With r²SCAN+U, we obtain for tetragonal SnNi$_5$F$_{12}$ in I4$_1$md a max. AM spin splitting of 0.18 eV, a mean altermagnetic band splitting of 0.044 eV and an energy gain of the most stable altermagnetic configuration over the lowest non-altermagnetic one of 1.3 meV per magnetic atom.
With r²SCAN, we obtain for TiTcO4 in P21/c a max. AM spin splitting of 0.26 eV, a mean altermagnetic band splitting of 0.056 eV and an energy gain of the most stable altermagnetic configuration over the lowest non-altermagnetic one of -0.3 meV per magnetic atom.
Calculations on MnFeF6 in C2/c with r²SCAN+U yield a max. AM spin splitting of 0.22 eV, a mean altermagnetic band splitting of 0.068 eV and an energy gain of the most stable altermagnetic configuration over the lowest non-altermagnetic one of 1.9 meV per magnetic atom.
With r²SCAN+U, we obtain for TiReO₄ in No. 109 a max. AM spin splitting of 0.57 eV, a mean altermagnetic band splitting of 0.124 eV and an energy gain of the most stable altermagnetic configuration over the lowest non-altermagnetic one of 3.9 meV per magnetic atom.
Calculations on tetragonal Ti$_2$La$_2$O$_3$Te$_2$ in I4/mmm with r²SCAN+U yield a max. AM spin splitting of 0.96 eV, a mean altermagnetic band splitting of 0.387 eV and an energy gain of the most stable altermagnetic configuration over the lowest non-altermagnetic one of 0.0 meV per magnetic atom.
Calculations on CrSbO4 in I41md with r²SCAN+U yield a max. AM spin splitting of 0.40 eV, a mean altermagnetic band splitting of 0.073 eV and an energy gain of the most stable altermagnetic configuration over the lowest non-altermagnetic one of 0.0 meV per magnetic atom.
Calculations on monoclinic NiCuNa$_2$F$_6$ in P2$_1$/c with r²SCAN yield a max. AM spin splitting of 0.14 eV, a mean altermagnetic band splitting of 0.017 eV and an energy gain of the most stable altermagnetic configuration over the lowest non-altermagnetic one of 2.0 meV per magnetic atom.
With r²SCAN+U, we obtain for orthorhombic FeBi$_3$O$_6$ in Cmc2$_1$ a max. AM spin splitting of 0.18 eV, a mean altermagnetic band splitting of 0.029 eV and an energy gain of the most stable altermagnetic configuration over the lowest non-altermagnetic one of -0.1 meV per magnetic atom.
With r²SCAN+U, we obtain for alpha-manganese dioxide a max. AM spin splitting of 0.30 eV, a mean altermagnetic band splitting of 0.056 eV and an energy gain of the most stable altermagnetic configuration over the lowest non-altermagnetic one of 4.3 meV per magnetic atom.
Calculations on Cu2In2O5 in Pna21 with r²SCAN yield a max. AM spin splitting of 0.04 eV, a mean altermagnetic band splitting of 0.003 eV and an energy gain of the most stable altermagnetic configuration over the lowest non-altermagnetic one of 0.9 meV per magnetic atom.
With r²SCAN+U, we obtain for orthorhombic CuGeO$_3$ (copper germanate) in Pnma a max. AM spin splitting of 0.12 eV, a mean altermagnetic band splitting of 0.017 eV and an energy gain of the most stable altermagnetic configuration over the lowest non-altermagnetic one of 1.4 meV per magnetic atom.
Calculations on tetragonal OsAlO$_4$ in I4$_1$md with r²SCAN yield a max. AM spin splitting of 0.80 eV, a mean altermagnetic band splitting of 0.204 eV and an energy gain of the most stable altermagnetic configuration over the lowest non-altermagnetic one of 36.0 meV per magnetic atom.
With r²SCAN+U, we obtain for Co2VO5 in Cc a max. AM spin splitting of 0.39 eV, a mean altermagnetic band splitting of 0.075 eV and an energy gain of the most stable altermagnetic configuration over the lowest non-altermagnetic one of 0.4 meV per magnetic atom.
With r²SCAN+U, we obtain for tetragonal BeCuO$_2$ in P4$_2$/mmc a max. AM spin splitting of 0.86 eV, a mean altermagnetic band splitting of 0.238 eV and an energy gain of the most stable altermagnetic configuration over the lowest non-altermagnetic one of 2.4 meV per magnetic atom.
Calculations on BaFe2O4 in I41/a with r²SCAN yield a max. AM spin splitting of 0.80 eV, a mean altermagnetic band splitting of 0.284 eV and an energy gain of the most stable altermagnetic configuration over the lowest non-altermagnetic one of 20.3 meV per magnetic atom.
Calculations on rutile iron(II) fluoride with r²SCAN+U yield a max. AM spin splitting of 0.06 eV, a mean altermagnetic band splitting of 0.014 eV and an energy gain of the most stable altermagnetic configuration over the lowest non-altermagnetic one of 8.9 meV per magnetic atom.
With r²SCAN+U, we obtain for tetragonal MoSbO$_4$ in I4$_1$md a max. AM spin splitting of 0.47 eV, a mean altermagnetic band splitting of 0.077 eV and an energy gain of the most stable altermagnetic configuration over the lowest non-altermagnetic one of 4.5 meV per magnetic atom.
With r²SCAN+U, we obtain for orthorhombic MnCuO$_2$ in Pnma a max. AM spin splitting of 0.12 eV, a mean altermagnetic band splitting of 0.017 eV and an energy gain of the most stable altermagnetic configuration over the lowest non-altermagnetic one of 1.6 meV per magnetic atom.
With r²SCAN+U, we obtain for orthorhombic Ni$_2$MgO$_4$ in Imma a max. AM spin splitting of 0.53 eV, a mean altermagnetic band splitting of 0.066 eV and an energy gain of the most stable altermagnetic configuration over the lowest non-altermagnetic one of 27.3 meV per magnetic atom.
Calculations on NiSeO3 in Pnma with r²SCAN+U yield a max. AM spin splitting of 0.16 eV, a mean altermagnetic band splitting of 0.025 eV and an energy gain of the most stable altermagnetic configuration over the lowest non-altermagnetic one of 3.0 meV per magnetic atom.
Calculations on orthorhombic CuY$_2$O$_4$ in Cmce with r²SCAN+U yield a max. AM spin splitting of 0.14 eV, a mean altermagnetic band splitting of 0.013 eV and an energy gain of the most stable altermagnetic configuration over the lowest non-altermagnetic one of 0.0 meV per magnetic atom.
With r²SCAN+U+rVV10, we obtain for KFeBr₃ in No. 62 a max. AM spin splitting of 0.07 eV, a mean altermagnetic band splitting of 0.006 eV and an energy gain of the most stable altermagnetic configuration over the lowest non-altermagnetic one of 0.1 meV per magnetic atom.
Calculations on tetragonal TcTaO$_4$ in I4$_1$md with r²SCAN yield a max. AM spin splitting of 0.46 eV, a mean altermagnetic band splitting of 0.161 eV and an energy gain of the most stable altermagnetic configuration over the lowest non-altermagnetic one of 41.7 meV per magnetic atom.
With r²SCAN+U, we obtain for monoclinic FeP$_3$O$_9$ (iron(III) metaphosphate) in Cc a max. AM spin splitting of 0.06 eV, a mean altermagnetic band splitting of 0.007 eV and an energy gain of the most stable altermagnetic configuration over the lowest non-altermagnetic one of 0.6 meV per magnetic atom.